Computed values

With HSE06, we obtain for pyrochlore Ti2Dy2O7 (remark: 4f levels left out) a computed band-gap energy of 4.49 eV.